Computed values

With r2SCAN+rVV10, we obtain for a short-circuited IrO2(100)/Hf0.5Zr0.5O2(001)/IrO2(100) capacitor with a polar Pca2_1 film and O-terminated electrodes (8 cation planes thick, ordered alloy, rutile IrO2 strained to fit the film, abrupt single-domain model, polarization counted from cubic fluorite, with 1/2 N added for each outermost cation at its top interface, polarized toward the top interface, at the interface that the polarization points toward) (remark: not checked against measurements; the film reconstructed here) a Δz_max of the film's O beyond its outermost cations of 1.17 Å.

Calculations on a short-circuited TaN(111)/Hf0.5Zr0.5O2(001)/TaN(111) capacitor with a polar Pca2_1 film and Ta-terminated electrodes (8 cation planes thick, ordered alloy, rock-salt TaN strained to fit the film, abrupt single-domain model, polarization counted from cubic fluorite, with 1/2 H added for each outermost cation at its top interface, polarized toward the top interface, at the interface that the polarization points toward) with r2SCAN+rVV10 (remark: not checked against measurements; an electrode reconstructed) yield a Δz_max of the film's O beyond its outermost cations of 1.72 Å.

With r2SCAN+rVV10, we obtain for a shorted capacitor of polar (Pca21) ZrO2 (001) between W(110) electrodes (8 cation planes thick, bcc W strained to fit the film, abrupt single-domain model, polarization counted from cubic fluorite, with 1/2 H added for each outermost cation at its top interface, polarized toward the top interface, at the interface that the polarization points toward) (remark: not checked against measurements) a Δz_max of the film's O beyond its outermost cations of 0.92 Å.

With r2SCAN+rVV10, we obtain for a Pca2_1 Hf0.5Zr0.5O2(111) ferroelectric capacitor with Ir(111) electrodes under short-circuit boundary conditions (6 cation planes thick, ordered alloy, fcc Ir strained to fit the film, abrupt single-domain model, polarization counted from cubic fluorite, with 1/2 H added for each outermost cation at its top interface, polarized away from the top interface, at the interface that the polarization points away from) (remark: not checked against measurements) a Δz_max of the film's O beyond its outermost cations of 1.12 Å.